## Zn$_2$MgSeTe$_2$ (Imm2), [100], [010] shear strain component = +4.5%
PBEsol+D3(BJ) results
theoretical smallest direct gap: 1.419 eV

## GaCaP (P4/nmm)
r²SCAN results
formation energy: -0.83 eV per atom

## K2Na2SiCN4 (Cm)
PET-OMat-S (machine-learned potential) results
volume: 18.6 Å³ per atom

## Pb$_5$Se$_3$Te$_2$ (R3m)
MACE-MPA-0 (machine-learned potential) results
formation energy: -0.35 eV per atom